DFT results

* cubic RbPbI3 (Pm-3m, No. 221): r2SCAN+rVV10, averaged at 300 K average effective mass of holes 0.15 m₀